DFT results

Compound & Case & Functional & Remark & Reaction energy for separately adsorbed reactants and products [eV] \\
\hline
the reaction CHCHCHCHC* → CCHCHCHC* + H* on Ru(10-11) & - & optB88-vdW//rev-vdW-DF2 & not checked against measurements & -0.30 \\
elementary step MoOBr$_3$* → MoOBr$_2$* + Br* on C-covered Mo(110) with 8.9 preadsorbed C atoms per nm² & periodic surface cell of 1.12 square nanometres & RPBE//rev-vdW-DF2 & this method puts whole depositions too far uphill; the surface itself rearranges; an adsorbed state may be short-lived; the layer rearranges into a higher form than its reference, and a lower one may exist; the layer rearranges into a lower form than its reference; the layer has a lower arrangement that the search missed; may include a further rebuilding of the surface & -1.59 \\